Calculated properties

[r²SCAN] trigonal Cd3Zn3S2Se4 [P3m1]: bulk elastic modulus = 61 GPa
[PBEsol] Fe3Pt4In [Pmmm]: bulk elastic modulus = 211 GPa
[MACE-MPA-0+D3(BJ) (machine-learned potential)] trigonal MgAl2SnO6 [P-3m1]: elastic stiffness constant C44 = 53.04 GPa, ν_H = 0.264
[SOGGA11] hexagonal Ti6ZnBi2 [P-62m]: mean atomic volume = 20 A^3/atom
[LDA] B2 RhFe [Pm-3m]: elastic stiffness constant C12 = 178.8 GPa, elastic stiffness constant C44 = 114.2 GPa, maximum spin magnetic moment on a single atom = 2.945 Bohr magnetons, ν_H = 0.338, polycrystalline longitudinal sound velocity = 5.393 km/s, isotropic aggregate V_S = 2.668 km/s [lab value: ordered moment 3.2 μB (CsCl type, for Fe, ferromagnetic phase, above transition, neutron diffraction)]
[r²SCAN] trigonal Co2In3 [P-3m1]: enthalpy of formation = 0.1 eV atom⁻¹
[PBEsol+DMFT] tetragonal PtNi6Au [P4/mmm]: largest paramagnetic-state d-shell local moment at long times = 0.382 Bohr magnetons, maximum equal-time d-shell moment = 1.049 Bohr magnetons, effective mass enhancement = 2.232
[PBEsol] FeNi2Pd2Cu3 [P4mm]: ρ = 9.985 g/cm3, avg. NN distance r_NN = 2.471 Å, lattice constant a = 3.790 Å, lattice parameter c = 6.675 Å, mean Fe-site bond distance (CN = 12) = 2.571 Å
[HSE06] rhombohedral ScCr2AlO6 [R3], -0.8% uniaxial strain parallel to [0001]: computed band-gap energy = 4.5 eV
[r2SCAN-L] CoB [I41/amd] (remark: doubtful: it includes the strain energy of another functional's geometry): enthalpy of formation = -0.3 eV atom⁻¹
[HSE06] tetragonal CaMgPb2P4 [I-4]: computed band-gap energy = 1.2 eV
[PET-OMat-S (machine-learned potential)] Zr4TaC5 [I4/m]: enthalpy of formation = -0.9 eV atom⁻¹
[vdW-DF2] Pt3ZnPbSb [P1] (remark: doubtful: it includes the strain energy of another functional's geometry): enthalpy of formation = -0.2 eV atom⁻¹
[PET-OMat-S (machine-learned potential)] rhombohedral Pb8Si7C [R3m]: wavenumber of the lowest-lying optical phonon at the Brillouin zone centre (negative if imaginary) = 14.07 cm⁻¹
[PBEsol] rhombohedral KBe2BO3Br2 [R32]: computed band-gap energy = 4.8 eV
[PET-MAD-S 1.6 (machine-learned potential)] orthorhombic Pt3Cu5 [Cmmm]: enthalpy of formation = -0.2 eV atom⁻¹